DFT results

## CoSI in C2/m
r²SCAN+rVV10 results
formation energy: -0.28 eV per atom

## Pt₅PdB₃ in No. 12
r2SCAN meta-GGA results
formation energy: -0.24 eV per atom

## Y3Ni8Sn in R3m
r2SCAN meta-GGA results
formation energy: -0.35 eV per atom

## BiCs₄SbCl₁₂ in No. 141
r²SCAN+rVV10 results
formation energy: -1.74 eV per atom

## TlGdSeS in R3m
r²SCAN+rVV10 results
formation energy: -1.63 eV per atom

## Ga₉Hf₂Sc in No. 123
r2SCAN meta-GGA results
formation energy: -0.42 eV per atom

## Fe₂Zr₄N in No. 227
r2SCAN meta-GGA results
formation energy: -0.62 eV per atom

## SnZrSr₂O₆ in No. 225
r2SCAN meta-GGA results
formation energy: -3.02 eV per atom

## PuCuPb₂S₅ in No. 36
r2SCAN meta-GGA results
formation energy: -0.91 eV per atom

## La2Pt3InSn4 in P-4m2
r2SCAN meta-GGA results
formation energy: -0.86 eV per atom

## HfCs₃F₇ in No. 8
r2SCAN meta-GGA results
formation energy: -3.56 eV per atom

## BiSn₂In₃ in No. 11
r2SCAN meta-GGA results
formation energy: 0.04 eV per atom

## InHf₄C₂Te in No. 187
r2SCAN meta-GGA results
formation energy: -0.85 eV per atom

## K₂Be(SeO₄)₂·2H₂O in No. 14
r2SCAN meta-GGA results
formation energy: -1.38 eV per atom

## Ca₁₂P₆N in No. 148
r²SCAN+rVV10 results
formation energy: -1.15 eV per atom

## NaReO2F2 in Cmcm
r2SCAN meta-GGA results
formation energy: -2.33 eV per atom

## Ag₃LiBr₄ in No. 121
r²SCAN+rVV10 results
formation energy: -0.70 eV per atom

## ZnAg₅Pd₆ in No. 65
r2SCAN meta-GGA results
formation energy: -0.14 eV per atom

## PaTe₂At₂ in No. 12
r²SCAN+rVV10 results
formation energy: -0.78 eV per atom

## Ag2MnS3 in Cc
r2SCAN meta-GGA results
formation energy: -0.36 eV per atom

## Ga₂MnSe₂S₂ in No. 1
r2SCAN meta-GGA results
formation energy: -0.85 eV per atom

## InPdLu in No. 189
r2SCAN meta-GGA results
formation energy: -0.86 eV per atom

## IrNi₂Cr in No. 123
r2SCAN meta-GGA results
formation energy: -0.07 eV per atom

## Tl2UF7 in C2/c
r²SCAN+U results
formation energy: -3.07 eV per atom